Simulation summary

We ran MACE-MPA-0 (machine-learned potential) on Ba1 O6 Pb1 Sn2 in P4/mmm (shear strain of +1.2% between the [100] and [001] directions) and found that its strain energy is 0.499 meV/atom and its shear stress component is 0.930 GPa.
We ran PET-OMat-S (machine-learned potential) on C2 Pt1 Si2 Sn1 in Imm2 (uniaxial ε_[100] = +2%, ε_⊥ = 0) and found that its strain energy is 5.191 meV/atom and its uniaxial stress (tension positive) is 5.601 GPa.
We ran r2SCAN+D3(BJ) on Na4 O8 S1 Se1 in F222 (uniaxial strain ε = -1.2% along [100]) and found that its strain energy is 0.413 meV/atom and its uniaxial stress (tension positive) is -0.880 GPa.
When Zr2TaNb2N5 in Imm2 (+1% uniaxial strain along [100]) is calculated with SevenNet-l3i5 (machine-learned potential), the strain energy is 0.719 meV/atom and the uniaxial stress (tension positive) is 2.030 GPa.
We ran r2SCAN on Cu2ZnSnS4 in I-42m (+2.4% biaxial strain in the (100) plane) and found that its strain energy is 5.445 meV/atom and its average in-plane stress (tensile positive) is 1.882 GPa.
We ran rigid-ion Morse (force field) on O4 Ti1 Zr1 in C2/m (-1.5% (001) biaxial strain) and found that its strain energy is 6.828 meV/atom and its average in-plane stress (tensile positive) is -5.778 GPa.
We ran PBE on Ga1 N3 Sc1 Y1 in P3m1 (-1.5% (0001) biaxial strain) and found that its strain energy is 7.323 meV/atom and its average in-plane stress (tensile positive) is -6.518 GPa.
When S1 Se1 Zn2 in P3m1 (uniaxial strain ε = -0.75% along [11-20]) is calculated with PET-OMat-S (machine-learned potential), the strain energy is 0.297 meV/atom and the uniaxial stress (tension positive) is -0.598 GPa.
We ran PET-OMAD-S (machine-learned potential) on calcite-type NaNO3 (biaxially strained by +1.5% in the (11-20) plane, cell otherwise fixed) and found that its strain energy is 0.988 meV/atom and its average in-plane stress (tensile positive) is 0.799 GPa.
When TiO2(B) in C2/m (+1.5% (001) biaxial strain) is calculated with PET-OMat-S (machine-learned potential), the strain energy is 5.536 meV/atom and the average in-plane stress (tensile positive) is 4.729 GPa.
When Hf3 O8 Zr1 in I-42m (uniaxial ε_[001] = +3%, ε_⊥ = 0) is calculated with PET-MAD-S 1.6 (machine-learned potential), the strain energy is 9.104 meV/atom and the uniaxial stress (tension positive) is 8.092 GPa.
When O9 Pb3 Ti1 Zr2 in Pm (-1.6% (010) biaxial strain) is calculated with MACE-MPA-0 (machine-learned potential), the strain energy is 4.128 meV/atom and the average in-plane stress (tensile positive) is -2.967 GPa.
When Bi1 Ge1 Pd6 in R-3m (+1.5% (0001) biaxial strain) is calculated with MACE-MPA-0 (machine-learned potential), the strain energy is 4.642 meV/atom and the average in-plane stress (tensile positive) is 2.934 GPa.
We ran EAM (force field) on Co3 Fe2 Ni3 in P4mm (-1.5% (001) biaxial strain) and found that its strain energy is 2.092 meV/atom and its average in-plane stress (tensile positive) is -2.271 GPa.
When h-BN (biaxially strained by +1.5% in the (0001) plane, cell otherwise fixed) is calculated with LDA, the strain energy is 13.21 meV/atom and the average in-plane stress (tensile positive) is 16.03 GPa.
We ran PET-MAD-S 1.6 (machine-learned potential) on Ge1 Sn1 in R3m (+0.5% (0001) biaxial strain) and found that its strain energy is 0.453 meV/atom and its average in-plane stress (tensile positive) is 0.472 GPa.
When antiperovskite Ti3AlN (uniaxial strain ε = +1% along [110]) is calculated with PBEsol (remark: doubtful), the strain energy is 0.435 meV/atom.
When Sn2SSe3 in P3m1 (-0.75% biaxial strain in the (0001) plane) is calculated with PET-OMat-S+D3(BJ) (machine-learned potential), the strain energy is 1.040 meV/atom and the average in-plane stress (tensile positive) is -0.913 GPa.
We ran PET-OMat-S (machine-learned potential) on Pb4SnS2Te3 in C2/m (-1% biaxial strain in the (001) plane) and found that its strain energy is 1.652 meV/atom and its average in-plane stress (tensile positive) is -0.836 GPa.
When Sn3GeO8 in Cmmm (-1% uniaxial strain along [001]) is calculated with rigid-ion Morse (force field), the strain energy is 1.307 meV/atom and the uniaxial stress (tension positive) is -3.812 GPa.
When Lu1 O7 Sc1 Si2 in C2 (biaxially strained by +3% in the (001) plane, cell otherwise fixed) is calculated with MACE-MPA-0 (machine-learned potential), the strain energy is 22.80 meV/atom and the average in-plane stress (tensile positive) is 9.354 GPa.
We ran MACE-MPA-0 (machine-learned potential) on N4 P1 Sc5 in R-3m (biaxially strained by +4.5% in the (11-20) plane, cell otherwise fixed) and found that its strain energy is 56.12 meV/atom and its average in-plane stress (tensile positive) is 14.14 GPa.
When Ge1 O8 Si1 Sn2 in P1 (+1.6% (010) biaxial strain) is calculated with r2SCAN, the strain energy is 1.398 meV/atom and the average in-plane stress (tensile positive) is 0.801 GPa.
We ran rigid-ion Morse (force field) on cubic perovskite SrSnO3 (uniaxial strain ε = -2% along [001]) and found that its strain energy is 4.457 meV/atom and its uniaxial stress (tension positive) is -5.454 GPa.
When H2 K1 O3 P1 Te1 in Cm (uniaxial strain ε = +1.2% along [010]) is calculated with SCAN, the strain energy is 0.282 meV/atom and the uniaxial stress (tension positive) is 0.567 GPa.
When Ruddlesden–Popper Sr3V2O7 (uniaxial strain ε = +2% along [001]) is calculated with PET-OMAD-S (machine-learned potential), the strain energy is 2.805 meV/atom and the uniaxial stress (tension positive) is 3.674 GPa.
We ran PBEsol on fluorite-type NiSi2 (+3% (110) biaxial strain) (remark: doubtful) and found that its strain energy is 16.91 meV/atom.
We ran Stillinger-Weber (force field) on Cd2 Hg2 S3 Se1 in P3m1 (-1% (11-20) biaxial strain) and found that its strain energy is 1.821 meV/atom and its average in-plane stress (tensile positive) is -1.149 GPa.
When Mg1 N2 Si1 in R3m (biaxially strained by +3% in the (0001) plane, cell otherwise fixed) is calculated with PBE, the strain energy is 22.48 meV/atom and the average in-plane stress (tensile positive) is 10.29 GPa.
We ran PET-MAD-S 1.6 (machine-learned potential) on Ca3La3Sn2 in Pmmm (-4.5% biaxial strain in the (001) plane, other dimensions held) and found that its strain energy is 41.28 meV/atom and its average in-plane stress (tensile positive) is -5.141 GPa.
We ran MACE-MPA-0 (machine-learned potential) on Co1 Ni1 O6 Ti2 in R3 (uniaxial strain ε = +0.5% along [0001]) and found that its strain energy is 0.168 meV/atom and its uniaxial stress (tension positive) is 1.041 GPa.
When B2 ZrCu (+1.5% (001) biaxial strain) is calculated with EAM (force field), the strain energy is 2.196 meV/atom and the average in-plane stress (tensile positive) is 1.410 GPa.